DFT results

| Crystal | Symmetry | Functional | Result | experimental value |
|---|---|---|---|---|
| Mg2STe | I-42d | r2SCAN+rVV10 | calculated density 3.16 g/cm^3; formation energy ΔE_cp relative to the most competing phases 55 meV atom⁻¹; cohesive energy per atom 3.61 eV/atom | - |
| RuYZr | Pnma | PBEsol | calculated density 7.28 g/cm^3; formation energy ΔE_cp relative to the most competing phases 66 meV atom⁻¹; DOS(E_F) 0.89 per eV per atom | - |
| As4Cu4P6Sn | R3m | r2SCAN | calculated density 4.68 g/cm^3; formation energy ΔE_cp relative to the most competing phases 74 meV atom⁻¹; cohesive energy per atom 3.43 eV/atom | - |
| NHF6 | R3m | r2SCAN+rVV10 | calculated density 2.59 g/cm^3; formation energy ΔE_cp relative to the most competing phases 21 meV atom⁻¹; cohesive energy per atom 2.29 eV/atom | - |
| O4RhTa | I41md | r2SCAN | calculated density 8.58 g/cm^3; cohesive energy per atom 6.28 eV/atom | - |
| Bi2Br3PTe3 | P31m | rev-vdW-DF2 | calculated density 6.02 g/cm^3; formation energy ΔE_cp relative to the most competing phases 40 meV atom⁻¹ | - |
| BiNa2Sn | P4/mmm | r2SCAN+rVV10 | calculated density 5.82 g/cm^3; formation energy ΔE_cp relative to the most competing phases 59 meV atom⁻¹; cohesive energy per atom 2.36 eV/atom; DOS(E_F) 0.40 per eV per atom | - |
| Ag3O8Pd3Y | R-3m | r2SCAN+rVV10 | calculated density 6.18 g/cm^3; formation energy ΔE_cp relative to the most competing phases 104 meV atom⁻¹; cohesive energy per atom 4.30 eV/atom; DOS(E_F) 0.09 per eV per atom | - |
| CdIr2Se4 | Fd-3m | r2SCAN | calculated density 8.75 g/cm^3; formation energy ΔE_cp relative to the most competing phases 11 meV atom⁻¹; cohesive energy per atom 4.11 eV/atom | - |
| Re6OsPt | P-6m2 | PBEsol | calculated density 21.61 g/cm^3; formation energy ΔE_cp relative to the most competing phases 22 meV atom⁻¹; DOS(E_F) 0.78 per eV per atom | - |
| PtZn4 | I4/m | r2SCAN | calculated density 10.86 g/cm^3; formation energy ΔE_cp relative to the most competing phases 24 meV atom⁻¹; cohesive energy per atom 2.66 eV/atom; DOS(E_F) 0.21 per eV per atom | - |
| SiTe8W4 | F-43m | r2SCAN+rVV10 | calculated density 9.26 g/cm^3; formation energy ΔE_cp relative to the most competing phases 118 meV atom⁻¹; cohesive energy per atom 4.51 eV/atom; DOS(E_F) 0.22 per eV per atom | - |
| FePt2SbO8 | P2 | r2SCAN+U | calculated density 8.89 g/cm^3; formation energy ΔE_cp relative to the most competing phases 25 meV atom⁻¹ | - |
| half-Heusler BiCoHf | - | r2SCAN+rVV10 | calculated density 12.89 g/cm^3; formation energy ΔE_cp relative to the most competing phases -66 meV atom⁻¹; cohesive energy per atom 5.08 eV/atom | - |
| RuBe2 | P-62m | r2SCAN | calculated density 6.27 g/cm^3; cohesive energy per atom 4.61 eV/atom; DOS(E_F) 0.46 per eV per atom | - |
| As10P2Ru4Th | Imm2 | r2SCAN | calculated density 7.94 g/cm^3; formation energy ΔE_cp relative to the most competing phases 15 meV atom⁻¹; cohesive energy per atom 4.49 eV/atom | - |
| GeI2 | P63/mmc | r2SCAN+D4 | calculated density 5.00 g/cm^3; formation energy ΔE_cp relative to the most competing phases 130 meV atom⁻¹ | - |
| B2 BePd | - | r2SCAN | calculated density 8.62 g/cm^3; formation energy ΔE_cp relative to the most competing phases -42 meV atom⁻¹; cohesive energy per atom 4.53 eV/atom; DOS(E_F) 0.46 per eV per atom | density 8.54 g/cm³ (X-ray density) |
| Ni2In2GaSnO8 | Cm | r2SCAN | calculated density 6.57 g/cm^3; formation energy ΔE_cp relative to the most competing phases 130 meV atom⁻¹; cohesive energy per atom 4.63 eV/atom; DOS(E_F) 0.17 per eV per atom | - |
| Au2HgS4Sn | C2/m | r2SCAN | calculated density 7.18 g/cm^3; cohesive energy per atom 3.03 eV/atom | - |
| CaPRb4 | P4/nmm | r2SCAN | calculated density 1.81 g/cm^3; formation energy ΔE_cp relative to the most competing phases 15 meV atom⁻¹; cohesive energy per atom 1.88 eV/atom; DOS(E_F) 0.37 per eV per atom | - |
| CoF3Sn3 | Pm-3m | r2SCAN+rVV10 | calculated density 6.58 g/cm^3; formation energy ΔE_cp relative to the most competing phases 20 meV atom⁻¹; cohesive energy per atom 4.10 eV/atom | - |
| AlIn4N5 | Cmc21 | r2SCAN+rVV10 | calculated density 6.48 g/cm^3; formation energy ΔE_cp relative to the most competing phases 19 meV atom⁻¹; cohesive energy per atom 4.27 eV/atom | - |
| AgAlSe2 | Pna21 | r2SCAN+rVV10 | calculated density 4.99 g/cm^3; formation energy ΔE_cp relative to the most competing phases -35 meV atom⁻¹; cohesive energy per atom 3.79 eV/atom | AgAlSe2 (chalcopyrite, I-42d): density 5.07 g/cm³ (X-ray) |
| AgO4PtRh | Imma | r2SCAN | calculated density 8.89 g/cm^3; formation energy ΔE_cp relative to the most competing phases 41 meV atom⁻¹; cohesive energy per atom 4.27 eV/atom | - |
| SiC | Pnnm | r2SCAN | calculated density 3.18 g/cm^3; formation energy ΔE_cp relative to the most competing phases 41 meV atom⁻¹; cohesive energy per atom 6.40 eV/atom | SiC (4H, P63mc): density 3.21 g/cm³; SiC (phase not stated): cohesive energy 283 kcal/mol (heat of vaporization) |
| La8Mg2P3S6 | P2/m | r2SCAN+rVV10 | calculated density 5.12 g/cm^3; formation energy ΔE_cp relative to the most competing phases 24 meV atom⁻¹; cohesive energy per atom 5.57 eV/atom; DOS(E_F) 0.43 per eV per atom | - |
| Al3LiSr | I-4m2 | LDA | calculated density 2.72 g/cm^3; formation energy ΔE_cp relative to the most competing phases 57 meV atom⁻¹; DOS(E_F) 0.38 per eV per atom | - |
| YAlN2 | I-42d | r2SCAN | calculated density 4.69 g/cm^3; formation energy ΔE_cp relative to the most competing phases 257 meV atom⁻¹; cohesive energy per atom 5.86 eV/atom | - |
| Ba4O9Ru2 | P63/mmc | r2SCAN | calculated density 5.90 g/cm^3; cohesive energy per atom 5.36 eV/atom | - |
| Al4Ga4OsRu3 | P4mm | r2SCAN | calculated density 8.79 g/cm^3; formation energy ΔE_cp relative to the most competing phases 59 meV atom⁻¹; cohesive energy per atom 4.91 eV/atom; DOS(E_F) 0.04 per eV per atom | - |
| KRuTa2Te3 | Pm | vdW-DF3-opt2 | calculated density 7.91 g/cm^3; formation energy ΔE_cp relative to the most competing phases 51 meV atom⁻¹; DOS(E_F) 0.53 per eV per atom | - |